Simulation summary

HSE06 on r2SCAN geometries gives an O atom (bonded to 3 Ga at 1.85 to 1.97 Å) in low-density a-InGaZnO4 model with ρ = 4.75 g·cm⁻³ (undefected host, quenched structure no. 8) (remark: such values missed their lab check; a learned potential made the glass) a quadrupole coupling C_Q of ¹⁷O of 3.95 MHz. r2SCAN with semicore states gives an O atom (bonded to 4 In at 2.12 to 2.27 Å) in a-InGaZnO (In:Ga:Zn = 3:1:1) (undefected host, quenched structure no. 1) (remark: such values missed their lab check; a learned potential made the glass) a quadrupole coupling C_Q of ¹⁷O of 2.13 MHz. HSE06 on r2SCAN geometries predicts that an O atom (bonded to 1 In, 1 Ga and 1 Zn; 3.83 Å from the defect) at interstitial H (charge +1; as a hydroxyl; nearest metals Ga at 2.4 Å, Zn at 2.6 Å, In at 2.6 Å, Ga at 3.1 Å and Ga at 3.5 Å) in amorphous In-Ga-Zn oxide (In:Ga:Zn = 1:1:4) (remark: such values missed their lab check; a learned potential made the glass) has a quadrupole coupling C_Q of ¹⁷O of 4.81 MHz. LAK on r2SCAN geometries predicts that an O atom (bonded to 3 In; 2.70 Å from the defect) at interstitial H (charge -1; as H on metal; nearest metals In at 1.9 Å, In at 1.9 Å, In at 2.8 Å, In at 3.0 Å and In at 3.3 Å) in amorphous In-Ga oxide (In:Ga = 2:1) (remark: such values missed their lab check; a learned potential made the glass; usually not the lowest form at this charge; includes a lasting rearrangement of the glass) has a quadrupole coupling C_Q of ¹⁷O of 5.26 MHz. r²SCAN predicts that an O atom (bonded to 3 In and 1 Ga at 2.12 to 2.29 Å) in a-InGaZnO (In:Ga:Zn = 4:2:3) (undefected host, quenched structure no. 3) (remark: such values missed their lab check; a learned potential made the glass) has a quadrupole coupling C_Q of ¹⁷O of 2.18 MHz and a field-gradient asymmetry η of 0.41. HSE06 on r2SCAN geometries predicts that an O atom (bonded to 2 In and 1 Zn; 3.82 Å from the defect) at an O vacancy holding one H (charge +1; as H on metal; the missing O was bonded to 2 In, 1 Ga and 1 Zn; nearest metals In at 2.1 Å, Zn at 2.2 Å, In at 2.2 Å, Ga at 2.5 Å and Zn at 3.0 Å) in a-InGaZnO (In:Ga:Zn = 2:1:1) (remark: such values missed their lab check; a learned potential made the glass) has a quadrupole coupling C_Q of ¹⁷O of 5.23 MHz. HSE06 on r2SCAN geometries gives an O atom (bonded to 2 In and 2 Zn; to 2 In and 1 Zn without the defect; 3.36 Å from the defect) at an O vacancy (charge 0; the missing O was bonded to 1 In and 3 Zn; nearest metals Zn at 1.7 Å, In at 1.9 Å, Zn at 2.1 Å, Zn at 2.4 Å and Zn at 3.2 Å) in amorphous indium zinc oxide with an atomic In:Zn ratio of 1:3 (remark: such values missed their lab check; a learned potential made the glass; it may ionize in a larger cell; the sign means little, as η is near 1) a quadrupole coupling C_Q of ¹⁷O of 4.25 MHz. LAK on r2SCAN geometries gives an O atom (neighbours Zn at 1.87 Å (which has 4 O), In at 2.05 Å (5 O), In at 2.07 Å (6 O); 2.4 Å from the defect) at interstitial H (charge -1; as H on metal; nearest metals Ga at 1.6 Å, Zn at 2.1 Å, In at 2.7 Å, Zn at 3.2 Å and Ga at 3.3 Å) in a-InGaZnO (In:Ga:Zn = 1:3:6) (remark: such values missed their lab check; a learned potential made the glass; usually not the lowest form at this charge; includes a lasting rearrangement of the glass) a quadrupole coupling C_Q of ¹⁷O of 4.18 MHz and a field-gradient asymmetry η of 0.27. r²SCAN predicts that an O atom (bonded to 1 Ga and 3 Zn; 3.81 Å from the defect) at an O vacancy (charge +2; the missing O was bonded to 4 Zn; nearest metals Zn at 2.2 Å, Zn at 2.6 Å, Zn at 3.0 Å, Ga at 3.1 Å and Zn at 3.2 Å) in amorphous gallium zinc oxide with an atomic Ga:Zn ratio of 1:2 (remark: such values missed their lab check; a learned potential made the glass) has a quadrupole coupling C_Q of ¹⁷O of 2.15 MHz and a field-gradient asymmetry η of 0.37. LAK on r2SCAN geometries predicts that an O atom (bonded to 2 In and 1 Ga; 1.81 Å from the defect) at interstitial H (charge +1; as a hydroxyl; nearest metals Zn at 2.3 Å, Zn at 2.6 Å, Zn at 2.6 Å, In at 2.7 Å and In at 2.8 Å) in a-InGaZnO (In:Ga:Zn = 1:1:2) (remark: such values missed their lab check; a learned potential made the glass) has a quadrupole coupling C_Q of ¹⁷O of 4.26 MHz. r²SCAN gives an O atom (bonded to 1 In and 2 Ga; 2.22 Å from the defect) at interstitial H (charge -1; as a hydroxyl; nearest metals Ga at 2.7 Å, In at 2.7 Å, In at 2.8 Å, In at 2.9 Å and In at 3.1 Å) in a-InGaZnO (In:Ga:Zn = 2:2:1) (remark: such values missed their lab check; a learned potential made the glass; metals trap two of the electrons, and in HSE06 such forms are almost never as stable as charge +1) a quadrupole coupling C_Q of ¹⁷O of 5.22 MHz and a field-gradient asymmetry η of 0.18.